Simulation summary

## Mn2IrIn in F-43m, #216
r²SCAN+rVV10 results
remark: not the ground state
average DOS within approximately ±0.2 eV of the Fermi level: 0.272 states/eV per atom
average Fermi velocity: 6.432 10⁵ m/s
degree of spin polarisation around E_F: 47.95 %
largest single-site spin moment (m_max): 4.084 Bohr magnetons

## Bi4Se2S in R-3m, #166
rVV10 results
lowest optical-branch frequency at the BZ center (negative for an imaginary mode): 24.58 cm⁻¹